Q: What does r2SCAN give for an O atom (bonded to 3 Ga; 3.56 Å from the defect) at an O vacancy holding one H (charge -1; as H on metal; the missing O was bonded to 1 In and 2 Ga; nearest metals Ga at 1.8 Å, In at 2.1 Å, Ga at 2.4 Å, In at 3.0 Å and Ga at 3.6 Å) in amorphous In-Ga-O with In:Ga = 1:2 (remark: such values missed their lab check; a learned potential made the glass; it may ionize in a larger cell; metals trap two of the electrons, and in HSE06 such forms are almost never as stable as charge +1)?
A: The quadrupole coupling C_Q of ¹⁷O is 5.70 MHz and the field-gradient asymmetry η is 0.59.